First-principles data

[HSE06+D3] C7H6FN3O4S2 in P1, +1.2% biaxial strain in the (001) plane: longest distance from N to its first shell of neighbours = 1.295 Å
[DFT-HSE06] AlGaN4Y2 in C2/m, #12, under uniaxial strain of -1% in the [010] direction: longest distance from N to its first shell of neighbours = 2.367 Å, mean transverse strain = 0.406 %
[r2SCAN+D3(BJ)] C6H10INO2 in P-1, #2, at a pressure of 2 GPa: longest distance from N to its first shell of neighbours = 1.022 Å, change in volume = -11.34 %
[DFT-r2SCAN] LaTiNO2 in I212121, +1% biaxial strain in the (001) plane: longest distance from N to its first shell of neighbours = 1.946 Å, strain normal to the (001) plane = -0.670 %
[r2SCAN+D3(BJ)] C6H8N2O2 in P21/c, #14, +1.2% (001) biaxial strain: longest distance from N to its first shell of neighbours = 1.371 Å
[r2SCAN+D3(BJ)] C18H8N4Te2 in C2/m, #12, -1% (001) biaxial strain: longest distance from N to its first shell of neighbours = 1.364 Å, strain normal to the (001) plane = 0.389 %
[HSE06+D3] BrCN in Pmmn, #59, -1.6% (010) biaxial strain: longest distance from N to its first shell of neighbours = 1.156 Å, strain normal to the (010) plane = 1.424 %
[DFT-r2SCAN] Ga2InN6Sc3 in Amm2, #38, -2% (001) biaxial strain: longest distance from N to its first shell of neighbours = 2.267 Å, strain normal to the (001) plane = 2.079 %
[HSE06+D3] C6H6N4O2 in P-1, at 4 GPa: longest distance from N to its first shell of neighbours = 1.330 Å, change in volume = -13.48 %
[HSE06+D3] C5H4N2O2 in P21/m, #11, under uniaxial strain of -1% in the [010] direction: longest distance from N to its first shell of neighbours = 1.332 Å, mean transverse strain = 0.012 %
[r2SCAN+D3(BJ)] C12H14Cl4N4O2Pt in P-1, at 6 GPa: longest distance from N to its first shell of neighbours = 1.028 Å, change in volume = -17.70 %
[DFT-r2SCAN] HfN2Zr in C2/m, #12, -0.5% (001) biaxial strain: longest distance from N to its first shell of neighbours = 2.331 Å, strain normal to the (001) plane = 0.385 %